First-principles data

Within HSE, the Li_In defect in YInO3 (P6_3cm, #185) (site fraction 1/6) is found to have a substitutional energy of 3.82 eV.
Within vdW-DF-cx, the Zr_Ta defect in Ta2PdS6 (C2/m, #12) (site fraction 1/6) (remark: doubtful: it includes the strain energy of another functional's geometry) is found to have a substitutional energy of -0.90 eV.
Mo substituting for Mn in Mn2B (I4/mcm) (1 in 16) was studied in SOGGA, where its density of states within about 0.4 eV of the Fermi energy equals 0.964 states/eV per atom, its net spin magnetisation per cell equals 0.027 Bohr magnetons and its largest atomic spin magnetic moment equals 0.031 Bohr magnetons.
The neutral Cu_Al defect in CrCuAl2 (P4/mmm, #123) (32-atom supercell) was studied in r2SCAN+rVV10, where its density of states within about 0.4 eV of the Fermi energy equals 0.467 states/eV per atom, its electron spin polarization in an energy window around EF equals 15.25 %, its net spin magnetisation per cell equals 20.77 Bohr magnetons and its largest atomic spin magnetic moment equals 2.765 Bohr magnetons.
the Au3Ge2 (100) surface (P-1, #2) (slab thickness = 14.7 Å) was studied in r²SCAN, where its surface energy γ equals 0.56 J/m².
the Mg2Sc2Ir4B (101) surface (I4/mmm, #139) (slab thickness = 18.7 Å) was studied in r²SCAN, where its E_vac − EF equals 4.08 eV.
Within HSE, the TiRh2Al (100) surface (I4/mmm, #139) (slab thickness = 8.2 Å) (remark: doubtful: it includes the strain energy of another functional's geometry) is found to have a surface energy γ of 2.46 J/m².
Within EV93, the LaScNi2Si2 (11-20) surface (P-3m1, #164) (slab thickness = 8.2 Å) is found to have an E_vac − EF of 3.34 eV.
Within PET-OMAD-S (machine-learned potential), HfPdSi2 (Pmc2_1, #26) is found to have a volume per atom of 15.9 Å³ per atom.
Within HSE, HfMoSi4 (P4/mmm) is found to have a density of states within about 0.2 eV of the Fermi energy of 0.204 states/eV per atom.
Within GGA-PBEsol, the Se_P defect (site 2 of 2) in RbP2H3O6 (P-1, #2) (site fraction 1/4) is found to have a net spin magnetisation per cell of 1 Bohr magnetons and a largest atomic spin magnetic moment of 0.211 Bohr magnetons.
The (010) surface of Ti3MoIr2 (Cmmm) (13.1 Å film) was studied in GGA-PBEsol, where its E_vac − EF equals 4.47 eV.
Within r2SCAN+SOC, the (100) surface of PrB4 (P4/mbm) (3.6 Å film) is found to have a net spin moment of 0.42 μ_B/atom.
Ge2TeSe4S2 (Cm, #8) was studied in rev-vdW-DF2, where its density of states within about 0.4 eV of the Fermi energy equals 0.230 states/eV per atom and its Ge2TeSe6–Ge2TeS6 mixing energy (C2/m endmembers as reference) equals 14.16 meV atom⁻¹.
The neutral V_Ga defect (site 1 of 2) in Ga2AlBP4 (P3m1, #156) (32-atom host supercell, chemical potentials taken from the elemental phases) was studied in r²SCAN (remark: doubtful), where its defect formation energy equals 3.93 eV.
Within SOGGA, the W4Ni3 (010) surface (Cm, #8) (slab thickness = 6.6 Å) (remark: doubtful: the cell's symmetry or starting geometry may have kept it from a lower structure) is found to have a density of states within about 0.2 eV of the Fermi energy of 1.177 states/eV per atom.
The (110) surface of Mn2FeSn (F-43m) (4.2 Å film) was studied in r²SCAN, where its density of states within about 0.2 eV of the Fermi energy equals 0.586 states/eV per atom, its electron spin polarization in an energy window around EF equals -50.59 % and its largest atomic spin magnetic moment equals 4.212 Bohr magnetons.
Within r²SCAN, the CdHg2Zn2Te5 (100) surface (I-4m2, #119) (slab thickness = 6.7 Å) is found to have a surface energy γ of 0.25 J/m².
Within WC, Zr4InC2S (P-6m2, #187) (remark: doubtful: it includes the strain energy of another functional's geometry) is found to have a formation enthalpy of -1.19 eV per atom.
Within GGA-PBEsol, the Pb2SnSeTe2 (11-20) surface (P3m1, #156) (slab thickness = 6.7 Å) is found to have an IP of 4.48 eV.
Within r2SCAN+rVV10, the Sb_Se defect in Mo2SSeTe2 (P1, #1) (site fraction 1/6) is found to have a unit-cell parameter a of 3.408 angstrom, a unit cell dimension b of 5.884 angstrom, a lattice constant c of 7.116 angstrom, an average nearest-neighbor distance at the 3-coordinate dopant site of 2.742 angstrom and a per-atom volume change ΔV/V0 of 0.022 %.
V2Pt3Zn (P4/mmm, #123) was studied in PET-OMat-S (machine-learned potential), where its formation enthalpy equals -0.57 eV per atom.
the Rh3Ni4 (101) surface (I4/mmm, #139) (slab thickness = 7.8 Å) was studied in LDA (remark: doubtful: it includes the strain energy of another functional's geometry), where its surface energy γ equals 3.06 J/m².
Within HSE, the (11-20) surface of Ta2VC2 (R-3m) (9.2 Å film) is found to have a theoretical Eg of 0.00 eV.